compound & space group & case & method & remark & result \\
\hline
Ge2Hg3K2S8 & C2, #5 & - & r2SCAN+rVV10 and r2SCAN & - & maximum longitudinal piezoelectric coefficient e33* 0.13 C m⁻²; maximum longitudinal piezoelectric coefficient d33* 4.7 pC/N; largest piezoelectric shear constant d 9.0 pC/N; magnitude of the hydrostatic piezoelectric strain constant 1.3 pC/N; max. longitudinal piezo voltage constant g 58.3 mV m/N; maximum thickness-mode electromechanical coupling coefficient k_t² 0.5 % \\
CoNa4O4 & P-1, #2 & - & r2SCAN+U and HSE06 & - & strongest IR peak position 596 cm⁻¹; IIR of the strongest band 568 km/mol; total infrared intensity 2976 km/mol; largest ωLO among the polar modes 723 cm⁻¹ \\
Ag2BeSe4Sn & I-42m, #121 & temp. 300 K & r2SCAN+rVV10 & - & frequency ω at which the normalized cumulative κL reaches 50% 37 cm⁻¹; frequency ω at which the normalized cumulative κL reaches 90% 81 cm⁻¹ \\
Ba5Sb2O10 & Cmc21 & - & r2SCAN & - & highest frozen-ion linear electro-optic coefficient 0.42 pm/V \\
Mg2MoO7Se & P2_1, #4 & - & r2SCAN & - & highest lattice vibrational frequency 984 cm⁻¹; ωLO,max at Γ 984 cm⁻¹; centroid of the phonon DOS 391 cm⁻¹; Debye temperature from the mean lattice vibrational frequency 750 K; width of the widest forbidden frequency range between phonon bands 110 cm⁻¹; ZPE 72.7 meV/atom \\
K2Mg(H2P2O7)2·2H2O & P-1, #2 & CB electrons & r2SCAN with spin–orbit coupling & - & S at carrier concentration 1e+18 cm⁻³ and T = 300 K -411 uV/K; S at carrier concentration 1e+19 cm⁻³ and T = 300 K -220 uV/K; S at carrier concentration 1e+20 cm⁻³ and T = 300 K -72 uV/K \\
Co2K6O5 & P4_2/mnm, #136 & - & r2SCAN+U & without LO-TO splitting & top zone-centre optical mode 657 cm⁻¹ \\
ordered In0.875Al0.125As & F-43m, #216 & - & r2SCAN+rVV10 & - & √⟨u²⟩ per Cartesian component for In at 298 K 0.112 Å; √⟨u²⟩ per Cartesian component for Al at 298 K 0.103 Å; √⟨u²⟩ per Cartesian component for As at 298 K 0.102 Å \\